Calculated properties

Within OFR2, KMgSbBr4Cl2 (space group C2) is found to have an enthalpy of mixing ΔH_mix from the P312 end members KMgSbCl6 and KMgSbBr6 of -0.524 meV per atom.